| Formula | System | Theory | Remark | Result |
|---|---|---|---|---|
| amorphous Al$_{2}$O$_{3}$ surface at a coverage of 7.2 OH per nm² | surface O atom (bonded to H and 2 Al; donating an H bond to Cl; 2.4 Å below the adsorbate-free surface's top heavy atom) beside intact adsorbed AlMe2Cl, coverage 0.90 per nm² | r2SCAN ΔSCF on r2SCAN+rVV10 geometries | its lab check passed, but had no case like this; one small patch, and a learned potential made the glass; the surface is metastable, as it has a lower form; a bond of the surface opens | core-level O 1s binding energy (from the vacuum level of the adsorbate-free surface, calibrated to one measured line) 538.35 eV; core-level O 1s binding-energy shift (relative to the substrate's own line) 2.32 eV; initial-state part of the O 1s shift (relative to the substrate's own line) 1.68 eV; final-state (screening) part of the O 1s shift (relative to the substrate's own line) 0.64 eV |
| hydroxylated monoclinic HfO2(-111), with 2.3 terminal OH and 2.3 bridging OH per nm² | surface O atom (bonded to H and Hf, and to Si of the adsorbate; 0.3 Å above the adsorbate-free surface's top heavy atom) beside intact adsorbed SiCl4, coverage 0.76 per nm² | HSE06 ΔSCF on r2SCAN+rVV10 geometries | its lab check passed, but had no case like this; at best metastable, as a reacted form is lower | core-level O 1s binding energy (from the vacuum level of the adsorbate-free surface, calibrated to one measured line) 538.26 eV; core-level O 1s binding-energy shift (relative to the substrate's own line) 3.07 eV |
| α-cristobalite SiO$_{2}$(101) slab with single (Q3) silanols at a coverage of 4.9 nm⁻² | O atom (in Cl3H3HfO4Ta; bonded to H and Ta) of the adsorbed product of the step Ta-O-H* + HfCl4 → Ta-O-HfCl3* + HCl (earlier: TaCl5 binds at O-H and loses Cl as HCl, then H2O replaces the grafted group's Cl with OH, releasing HCl (four times)), coverage 0.61 per nm² | r2SCAN ΔSCF on r2SCAN+rVV10 geometries | its lab check passed, but had no case like this; the product may have lower forms | core-level O 1s binding energy (from the vacuum level of the adsorbate-free surface, calibrated to one measured line) 538.53 eV; core-level O 1s binding-energy shift (relative to the substrate's own line) 0.56 eV; initial-state part of the O 1s shift (relative to the substrate's own line) 0.72 eV; final-state (screening) part of the O 1s shift (relative to the substrate's own line) -0.16 eV |
| bare a-InGaZnO$_{4}$ | surface O atom (bonded to Ga, Zn and In, and to Ga of the adsorbate; 1.7 Å below the adsorbate-free surface's top heavy atom) beside intact adsorbed GaCl3, coverage 0.86 per nm² | PBEsol ΔSCF on r2SCAN+rVV10 geometries | its lab check passed, but had no case like this; one small patch, and a learned potential made the glass; partly dissociated, with a bond stretched by over 18% | core-level O 1s binding energy (from the vacuum level of the adsorbate-free surface, calibrated to one measured line) 536.77 eV; core-level O 1s binding-energy shift (relative to the substrate's own line) 0.68 eV |
| Mo(110)-(2×1)-O (θ = 1/2, 3-fold hollow sites) | surface O atom (bonded to 3 Mo, and to Ga of the adsorbate; 0.1 Å above the adsorbate-free surface's top heavy atom) beside intact adsorbed GaMe3, coverage 0.89 per nm² | r2SCAN ΔSCF on r2SCAN+rVV10 geometries | its lab check passed, but had no case like this; at best metastable, as a reacted form is lower | core-level O 1s binding energy (from the Fermi level, calibrated to one measured line) 530.58 eV |